Calculated properties

Q: What does r2SCAN give for TmMoO4Cl (C2/m) (remark: without LO-TO splitting)?
A: The highest zone-center phonon frequency is 973 cm-1.

Q: What does r2SCAN give for BiMg2O2(PO4) (Pnma)?
A: The rms displacement at 298 K (P, a) is 0.072 Å, the rms displacement at 298 K (P, b) is 0.065 Å, the rms displacement at 298 K (P, c) is 0.078 Å, the rms displacement at 298 K (O, a) is 0.108 Å, the rms displacement at 298 K (O, b) is 0.093 Å and the rms displacement at 298 K (O, c) is 0.100 Å.

Task: estimate the r2SCAN result for LaHfNbO6 (P-31c) (at 600 kelvin).
Answer: lattice thermal conductivity within one 100 nm grain (a) 2.0 W/(m K), lattice thermal conductivity within one 100 nm grain (b) 2.0 W/(m K) and lattice thermal conductivity within one 100 nm grain (c) 1.5 W/(m K)

Task: estimate the r2SCAN and r2SCAN+rVV10 result for Sc(HCO2)3 (R-3c).
Answer: static dielectric constant 5.7

Task: estimate the r2SCAN+rVV10 result for BaMgMnTe3 (Cmcm).
Answer: rms displacement at 298 K (Mn, a) 0.112 Å, rms displacement at 298 K (Mn, b) 0.120 Å, rms displacement at 298 K (Mn, c) 0.132 Å, rms displacement at 298 K (Te, a) 0.114 Å, rms displacement at 298 K (Te, b) 0.119 Å and rms displacement at 298 K (Te, c) 0.114 Å

Q: What does r2SCAN give for AuSbO3 (C2/m) (at 600 kelvin)?
A: The frequency below which heat is carried (50%) is 50 cm-1 and the frequency below which heat is carried (90%) is 185 cm-1.

Task: estimate the r2SCAN result for half-Heusler ZrRhSb.
Answer: powder d 27.6 pm/V, largest d with pump and harmonic polarised alike 37.7 pm/V, refractive index 3.883 and Miller ratio 0.010 pm/V

Task: estimate the r2SCAN result for Mg5CdO6 (C2/m).
Answer: percent change of axes for 1 percent of volume (a) 0.33, percent change of axes for 1 percent of volume (b) 0.34 and percent change of axes for 1 percent of volume (c) 0.33